Computed values

| compound | symmetry | functional | result |
|---|---|---|---|
| Li2FeF4 | P21/c, monoclinic | r²SCAN+U | energy above the convex hull 32 meV/atom; mass density 3.29 g/cc |
| Mg14AlSn | Amm2, orthorhombic | DFT-r2SCAN | absorption cross section per particle volume (C_abs/V) for a small sphere immersed in water, 400 to 700 nm 5.2 μm²/μm³; absorption cross section per particle volume (C_abs/V) for a small sphere immersed in water, 700 to 1350 nm 1.2 μm²/μm³ |
| HfFe2P2 | P-3m1, trigonal | DFT-r2SCAN | mean Hf Bader volume 12.9 Å3; mean Fe Bader volume 11.5 Å3; mean P Bader volume 18.1 Å3 |
| Y4Sc | I4/mmm, tetragonal | DFT-r2SCAN | magnetization M 0.12 μB/atom |